First-principles data

According to DFT-r2SCAN, intermetallic Sc$_{2}$ZrZn (P4/mmm) has a modulus of rigidity (G) of 43.7 GPa, a Young's modulus of 110 GPa, a negative ratio of transverse to axial strain of 0.26, a ρ of 4.83 g/cm3, a B of 74.8 GPa and a universal anisotropy factor A$_{U}$ of 0.59. According to DFT-r2SCAN, intermetallic HfNb$_{2}$Al (P2$_{1}$/m) has a CIE L* of 81, a CIELAB a* of -2, a CIELAB b* of 8 and a chroma in the CIE L*a*b* colour space of 9. According to DFT-r2SCAN, Pd13In2 (P-1) has a cell volume per atom of 15.5 Å³ per atom. According to r2SCAN shifted to the HSE06 gap, Gd$_{2}$HfO$_{5}$ (gadolinium hafnium oxide) (Pnma) has a direct-transition absorption onset at α = 1 × 10⁴ cm⁻¹ of 5.70 eV, a theoretical absorption edge offset above E$_{g}$ of 0.27 eV, a direct-transition absorption onset at α = 10 × 10⁴ cm⁻¹ of 6.08 eV, a direct absorption coefficient at 589 nm of 0.00 per μm and an ideal PCE at 0.5 μm absorber thickness (direct transitions only) of 0.0 %.